In the lab, LiNbO3 (R3c) shows a density of 4700 kg/m³ (single crystal, trigonal 3m). With r2SCAN, we obtain for ferroelectric LiNbO3 a ρ of 4.64 g/cc, a decomposition energy (negative if stable) of -27 meV per atom and a cohesive energy (E_coh) of 6.09 eV/atom.
Calculations on the (310) surface of Bi2(SeO3)2(SeO4) (C2/c) with r2SCAN yield a surface energy σ of 0.28 J m⁻².
Calculations on the (104) surface of tetragonal intermetallic Hf5Hg3 (P4/mmm, #123) with r2SCAN yield a surface energy σ of 1.60 J m⁻².
Calculations on the (170) surface of orthorhombic intermetallic SrPdIn2 (Cmcm, #63) with r2SCAN yield a work function of 3.11 eV.
With r2SCAN, we obtain for the (2-1-11) surface of Hf6C (P-31m) a surface energy σ of 2.01 J m⁻².
Calculations on orthorhombic rubidium neodymium zinc selenide (RbNdZnSe3) (Cmcm, #63) with r2SCAN yield a ρ of 4.84 g/cc and a decomposition energy (negative if stable) of 8 meV per atom.
With r2SCAN+rVV10, we obtain for tetragonal mercury bismuth iodide (Hg2BiI) (P-4m2, #115) (without spin polarization) a heat of formation of 0.00 eV/atom.
With r2SCAN+rVV10, we obtain for LaPrCr2O6 (Pmc21) (remark: 4f moments left out) a magnetic moment per atom of 0.00 μB/atom.
With r2SCAN, we obtain for MgZnSnO4 (P4122) (element: O) a surface oxygen vacancy formation energy of 2.97 eV.
With Boltzmann equation in PET-MAD, on a structure that the potential relaxed and DFT didn't, we obtain for cubic Hf4BN3 (Pm-3m, #221) (temperature: 300) (remark: without scattering by electrons; metallic, and in good metals electrons carry most of the heat; the lattice part leaves out scattering by electrons, so may be too high) a lattice thermal conductivity along the b axis at 300 K from the Boltzmann transport equation with a machine-learning potential of 29.45 W/m·K and a c-axis lattice thermal conductivity at 300 K from the Boltzmann transport equation with a machine-learned potential of 29.45 W/m·K.
With r2SCAN, we obtain for orthorhombic thorium arsenide (ThAs2) (Pnma, #62) a magnetic moment per atom of 0.00 μB/atom.
Calculations on chalcopyrite CdSnSb2 with r2SCAN+rVV10 yield an equilibrium crystal shape (ECS) elongation of 1.01, an ECS flatness of 1, a Wulff area fraction of the main facet family of 30 %, a mean surface energy of the equilibrium morphology of 0.58 J m⁻², a formation energy at a particle size of 5 nm of 0.099 eV/atom and a Wulff shape sphericity Ψ of 0.98.
Calculations on tetragonal intermetallic HfFeAl5 (P4/mmm, #123) with r2SCAN yield a ρ of 5.48 g/cc, a decomposition energy (negative if stable) of 26 meV per atom, a cohesive energy (E_coh) of 4.48 eV/atom and an electronic DOS g(E_F) of 0.42 per eV per atom.
With r2SCAN, we obtain for tetragonal erbium manganese silicide (ErMn2Si2) (I4/mmm, #139) a ρ of 7.13 g/cc, a decomposition energy (negative if stable) of -55 meV per atom and an electronic DOS g(E_F) of 0.37 per eV per atom.
With r2SCAN, we obtain for orthorhombic nickel platinum boride (Ni2PtB) (Cmcm, #63) a V/N of 10.4 Å³/atom.
Calculations on cubic N2O4 (Im-3, #204) with r2SCAN+rVV10 yield a heat of formation of -0.19 eV/atom.